First-principles data

We ran PBE0-D3(BJ)//ωB97X-D3(BJ) on the polar dissociation of an isolated POF3 molecule to POF2⁺ and F⁻ by electron impact (remark: not checked against measurements) and found that its thermochemical onset at 0 K is 12.79 eV.
When the band of the antisymmetric C-H stretch of CH3 bonded to N (one mode per cell) at the reacting site after the step Si-H* + Hf(NEtMe)4 → Si-NEtMe* + HfH(NEtMe)3 on (2×1)-reconstructed Si(100) surface with each dimer atom capped by a single H (computational cell 1.2 nm² in area) is calculated with r2SCAN+rVV10 (remark: not checked against measurements; this method's intensities are noisy on Si and Ge, and weak ones by twofold or more; the product may have lower forms), the per-cell infrared absorption intensity for light polarized normal to the surface is 4.7 km/mol.
When the reaction Mg* + 2 H(Me2amd)(g) → Mg vacancy holding 2 H + Mg(Me2amd)2(g) (Me2amd = N,N'-dimethylacetamidinate) at a top Mg atom (originally bonded to 5 O) on clean MgO(100) slab (periodic surface cell, 1.41 nm² in area) is calculated with rev-vdW-DF2//r2SCAN+rVV10 (remark: r2SCAN+rVV10 missed its lab check on which materials etch), the ΔE_rxn per atom removed (overall reaction) is 1.59 eV.
We ran scalar-relativistic Hartree-Fock on a neutral Mn atom interacting with a neutral Y atom in vacuum (energies in the center-of-mass system, collision at zero impact parameter, lowest state found) (remark: not checked against measurements) and found that its minimum internuclear distance at a collision energy of 3000 eV is 0.4029 Å.